Computed values

Calculations on ZnEt2 adsorbed on β-Si3N4(10-10) with 4.5 NH2 and 4.5 NH per nm² (coverage 0.76 × 10¹⁴ cm⁻², molecular state) with r2SCAN+rVV10 yield a shortest bond from adsorbate Zn to surface N of 2.16 Å and a largest change in Zn-C bond length on adsorption of 0.058 Å.